reaction MoHCp(CO)3(g) + 10 N2O(g) → Mo(s) + 5 CO2(g) + 3 CO(g) + 3 H2(g) + 10 N2(g) | rev-vdW-DF2 (remark: this method missed its lab check, putting depositions too far uphill) | electronic reaction energy: -20.23 eV | reaction free energy with each gas at 1 bar (200 °C): -27.97 eV | reaction free energy with each gas at 1 bar (300 °C): -29.37 eV | reaction free energy with each gas at 1 bar (400 °C): -30.79 eV
reaction Ru(cymene)(chd)(g) + 5/2 CH3OH(g) → Ru(s) + 8 C2H4(g) + 5/2 CO(g), chd: 1,3-cyclohexadiene, cymene: p-cymene | rev-vdW-DF2 (remark: this method missed its lab check, putting depositions too far uphill) | electronic reaction energy: 6.90 eV | reaction free energy with each gas at 1 bar (200 °C): 0.58 eV | reaction free energy with each gas at 1 bar (300 °C): -0.58 eV | reaction free energy with each gas at 1 bar (400 °C): -1.73 eV